First-principles data

DFT-PBEsol gives LaPtInSn2 [P4/nmm] a volume of 24.9 Å³ per atom.